When Se$_5$Te in C2 (+3% biaxial strain in the (010) plane, other dimensions held) is calculated with PBE+D3(BJ), the average nearest-neighbor distance is 2.492 Å, the minimum first-shell distance around Te is 2.674 Å and the longest Te bond length in the first coordination shell is 2.674 Å. When Ta$_2$NbTe$_6$ in Cm (+1.5% biaxial strain in the (100) plane, other dimensions held) is calculated with PBE+D3(BJ), the average nearest-neighbor distance is 2.747 Å, the minimum first-shell distance around Nb is 2.677 Å and the longest Nb bond length in the first coordination shell is 2.914 Å. When B3 AlAs (+6.75% shear strain between [110] and [001]) is calculated with DFT-PBEsol, the average nearest-neighbor distance is 2.432 Å, the minimum first-shell distance around As is 2.432 Å and the longest As bond length in the first coordination shell is 2.494 Å. When FeSbTe$_4$ in P2/m (+3.6% shear strain between [010] and [001]) is calculated with rev-vdW-DF2, the average nearest-neighbor distance is 2.645 Å, the minimum first-shell distance around Te is 2.570 Å and the longest Te bond length in the first coordination shell is 2.604 Å.